Simulation summary

| Crystal | Method | Remark | Energy of the substitutional Ca above the most stable state of Ca there [eV] | Energy of the pair of substitutional Ca and a vacancy on Rh sites above the most stable state of Ca there [eV] |
|---|---|---|---|---|
| Ca diffusion along the Σ11 (113)[1-10] symmetric tilt grain boundary in fcc Rh | r2SCAN | this method missed its lab check | 0.06 | 0.00 |